With HSE06 hybrid DFT, we obtain for a carbon interstitial in InAl7N8 [Cm] (ordered structure, atoms exchanged with the bulk elements) (remark: a lower state may be missing; not checked against measurements) a defect formation energy ΔHD,q (q = -1, EF = EV) of 9.23 eV and a defect formation energy ΔHD,q (q = -2, EF = EV) of 13.24 eV.
Calculations on Ga on Ge's site in rutile GeO2 [P42/mnm] (in the growth that favours it most, with chemical potentials relative to the elements of -3.57 eV for Ga and -3.25 eV for Ge) with r2SCAN with HSE06 band edges + a polaron self-interaction correction (remark: not checked against measurements) yield a defect formation energy ΔHD,q (q = 0, EF = EV) of 1.82 eV.
Calculations on indium on the zirconium site in ZrO2 [P4_2/nmc] (at the chemical-potential limit giving the lowest formation energy, Δμ(In) = -2.98 eV, Δμ(Zr) = -8.96 eV (elemental references)) with r2SCAN with HSE06 band edges (remark: not checked against measurements) yield a defect formation energy ΔHD,q (q = -1, EF = EV) of 3.09 eV and a defect formation energy with EF halfway between the VBM and CBM of 0.24 eV.
With r2SCAN with HSE06 band edges, we obtain for Ru on Y's site in YAl3N4 [Cm] (an ordered alloy, in the growth that favours it most, with chemical potentials relative to the elements of 0 eV for Ru and -2.89 eV for Y) (remark: the host itself is unstable; the chemical potentials are unsure; the defect may not keep this charge in a larger cell; an unsure finite-size correction; not checked against measurements) a defect formation energy ΔHD,q (q = +4, EF = EV) of -1.93 eV.
Calculations on antimony on the cadmium site in wurtzite CdS (at the chemical-potential limit giving the lowest formation energy, Δμ(Sb) = 0 eV, Δμ(Cd) = -1.04 eV (elemental references)) with r2SCAN+rVV10 with HSE06 band edges (remark: not checked against measurements) yield a defect formation energy ΔHD,q (q = +2, EF = EV) of -0.63 eV, a defect formation energy ΔHD,q (q = +1, EF = EV) of -0.23 eV and a defect formation energy with EF halfway between the VBM and CBM of 0.88 eV.
With r2SCAN with HSE06 band edges, we obtain for silver on the silicon site in β-Si3N4 (at the chemical-potential limit giving the lowest formation energy, Δμ(Ag) = 0 eV, Δμ(Si) = -1.6 eV (elemental references)) (remark: not converged with the cell's size; an unsure finite-size correction; not checked against measurements) a defect formation energy ΔHD,q (q = -3, EF = EV) of 15.90 eV.
Calculations on phosphorus on the oxygen site in tetragonal HfO2 (at the chemical-potential limit giving the lowest formation energy, Δμ(P) = -0.16 eV, Δμ(O) = -4.28 eV (elemental references)) with r2SCAN with HSE06 band edges (remark: not checked against measurements) yield a defect formation energy ΔHD,q (q = +5, EF = EV) of -13.54 eV, a defect formation energy ΔHD,q (q = +2, EF = EV) of -2.39 eV, a defect formation energy ΔHD,q (q = +1, EF = EV) of 0.35 eV, a defect formation energy ΔHD,q (q = 0, EF = EV) of 4.65 eV and a defect formation energy ΔHD,q (q = -1, EF = EV) of 7.47 eV.
Calculations on a nickel interstitial in rutile TiO2 [P4_2/mnm] (atoms exchanged with reservoirs of the pure elements) with HSE06 hybrid DFT (remark: a lower state may be missing; not converged with the cell's size; a hybrid suits this metal reservoir poorly; not checked against measurements) yield a defect formation energy ΔHD,q (q = +1, EF = EV) of -1.50 eV.
With r2SCAN with HSE06 band edges + a polaron self-interaction correction, we obtain for strontium on the tin site in rutile SnO2 [P4_2/mnm] (at the chemical-potential limit giving the lowest formation energy, Δμ(Sr) = -5.67 eV, Δμ(Sn) = -3.41 eV (elemental references)) (remark: not checked against measurements) a defect formation energy ΔHD,q (q = -1, EF = EV) of 6.95 eV and a defect formation energy with EF halfway between the VBM and CBM of 5.52 eV.
With r2SCAN with HSE06 band edges, we obtain for Cu on Zn's site in zinc-blende ZnSe [F-43m] (in the growth that favours it most, with chemical potentials relative to the elements of -0.41 eV for Cu and -1.7 eV for Zn) (remark: not checked against measurements) a defect formation energy ΔHD,q (q = -1, EF = EV) of 1.41 eV and a defect formation energy with EF halfway between the VBM and CBM of 0.20 eV.
With r2SCAN with HSE06 band edges, we obtain for a nickel interstitial in rhombohedral AlF3 (at the chemical-potential limit giving the lowest formation energy, Δμ(Ni) = 0 eV (elemental reference)) (remark: a lower state may be missing; not checked against measurements) a defect formation energy ΔHD,q (q = +1, EF = EV) of -2.20 eV, a defect formation energy ΔHD,q (q = 0, EF = EV) of 6.26 eV, a defect formation energy ΔHD,q (q = -1, EF = EV) of 15.34 eV, a defect formation energy ΔHD,q (q = -2, EF = EV) of 24.77 eV and a defect formation energy with EF halfway between the VBM and CBM of 3.06 eV.
With r2SCAN with HSE06 band edges, we obtain for arsenic on the fluorine site in rutile MgF2 (at the chemical-potential limit giving the lowest formation energy, Δμ(As) = -0.06 eV, Δμ(F) = -5.12 eV (elemental references)) (remark: not checked against measurements) a defect formation energy ΔHD,q (q = +1, EF = EV) of 0.28 eV, a defect formation energy ΔHD,q (q = 0, EF = EV) of 5.57 eV, a defect formation energy ΔHD,q (q = -1, EF = EV) of 12.43 eV, a defect formation energy ΔHD,q (q = -2, EF = EV) of 20.16 eV and a defect formation energy with EF halfway between the VBM and CBM of 5.01 eV.
With r2SCAN with HSE06 band edges, we obtain for phosphorus on the calcium site in CaF2 [Fm-3m] (at the chemical-potential limit giving the lowest formation energy, Δμ(P) = 0 eV, Δμ(Ca) = -5.93 eV (elemental references)) (remark: not checked against measurements) a defect formation energy ΔHD,q (q = +2, EF = EV) of -4.54 eV, a defect formation energy ΔHD,q (q = +1, EF = EV) of -1.59 eV, a defect formation energy ΔHD,q (q = 0, EF = EV) of 3.98 eV, a defect formation energy ΔHD,q (q = -1, EF = EV) of 10.26 eV, a defect formation energy ΔHD,q (q = -2, EF = EV) of 17.00 eV and a defect formation energy with EF halfway between the VBM and CBM of 3.14 eV.
Calculations on arsenic on the oxygen site in HfZrO4 [Cmmm] (Wyckoff site 4g with 1 Hf and 2 Zr neighbors at an average distance of 2.10 Å, under the growth conditions most favorable to the defect, Δμ_As = 0 eV and Δμ_O = -4.18 eV relative to the elemental phases) with r2SCAN with HSE06 band edges (remark: an unsure finite-size correction; the host itself is unstable; the chemical potentials are unsure; not checked against measurements) yield a defect formation energy ΔHD,q (q = +5, EF = EV) of -9.89 eV.
Calculations on germanium on the indium site in zinc-blende InSb (at the chemical-potential limit giving the lowest formation energy, Δμ(Ge) = 0 eV, Δμ(In) = -0.41 eV (elemental references)) with r2SCAN+rVV10 with HSE06 band edges (remark: an unsure finite-size correction; not checked against measurements) yield a defect formation energy ΔHD,q (q = +1, EF = EV) of 0.24 eV and a defect formation energy with EF halfway between the VBM and CBM of 0.42 eV.
Calculations on Ca on Ge's site in diamond-cubic Ge [Fd-3m] (with the pure elements as reservoirs) with HSE06 hybrid DFT (remark: an unsure finite-size correction; not converged with the cell's size; not checked against measurements) yield a defect formation energy ΔHD,q (q = 0, EF = EV) of 2.27 eV.